DFT results

- copper (Fm3̄m), exchange of a solute Re atom with a neighboring Cu vacancy, 2.53 Å hop along (0, 0.5, 0.5) in fractional coordinates: r2SCAN + a wind-force scattering model (remark: this method missed its lab check; not relaxed in its magnetic state) electron-wind coefficient K, the wind's effective charge times the resistivity (negative if pushed along the electron flow) (current along the jump) -831 μΩ cm
- alpha-quartz silica, Cu_Si center: r2SCAN with HSE06 band edges (remark: an unsure finite-size correction; this method missed its lab check on levels) zero phonon line (hole capture at charge -2) 4.93 eV, relaxation energy (hole capture at charge -2) 0.90 eV, mean phonon energy (hole capture at charge -2) 94 meV, lower bound on the Huang Rhys factor (hole capture at charge -2) 9.5, classical barrier to nonradiative capture (hole capture at charge -2) 4.52 eV, emission width at 300 K (hole capture at charge -2) 0.70 eV
- SiH₄ adsorbed on CH₃-terminated Si(111), with one CH₃ on each top Si atom, molecularly adsorbed at 0.87 per nm²: ωB97M-V//r2SCAN+rVV10 (remark: not checked against measurements) adsorption energy (negative if bound) -0.17 eV
- Ni on the Si site at the Σ11 (113)[11̄0] symmetric tilt grain boundary in fluorite NiSi₂, antisite atoms at a planar density of 1 per 0.72 nm²: PBEsol (remark: not checked against measurements) Rice-Wang change in the work of separation per antisite atom (negative if embrittling) (antisite atom at its most stable site on either fracture surface) 0.49 eV
- CO adsorbed on hydroxylated anatase TiO2(001), with 4.7 terminal OH per nm², coverage 0.78 per nm², intact: HSE06-D3//r2SCAN+rVV10 (remark: not checked against measurements; the real surface's reconstruction is left out) adsorption energy (negative if bound) -0.29 eV
- CF₃⁺ + As(CF₃)₂ + 2e⁻ fragmentation channel of gas-phase As(CF₃)₃ under electron impact: B2GP-PLYP-D3(BJ)//ωB97X-D3(BJ) (remark: not checked against measurements) thermochemical threshold energy at 0 K 11.59 eV
- wurtzite Al₀.₆₇Sc₀.₃₃N doped with Zn on 12.5% of cation sites and charge-compensated by vacancies on 4.17% of the N sites, fully relaxed, single Al₂₆Sc₁₆Zn₆N₄₆ SQS, single domain: r2SCAN+rVV10 clamped-ion piezoelectric constant e33 -0.39 C/m², internal-strain part of the piezoelectric constant e33 2.90 C/m², clamped-ion elastic constant C33 339 GPa
- the gas-phase dissociation Pt(CO)3(PH3) → Pt(CO)2(PH3) + CO: ωB97M-V//ωB97X-D3(BJ) (remark: not checked against measurements) bond dissociation energy at 0 K 0.67 eV